formula	system	theory	isotropic ¹⁷O hyperfine constant A_iso [MHz]	¹⁷O anisotropic HFCC A_aniso (A∥ = A_iso + 2A_aniso) [MHz]	e²qQ/h for ¹⁷O [MHz]	net unpaired spin inside the atomic Voronoi polyhedron [electrons]
baddeleyite-type hafnium(IV) oxide	complex formed by a Zr dopant on a Hf site and a Si dopant on a Hf site, charge -1, spin 1/2, about C1 symmetry, nucleus: O with 3 Hf at 2.07 to 2.13 Å, 2.75 Å from the atom with the most spin	PBEsol on HSE06 geometries	-43.1	-4.63	0.70	0.053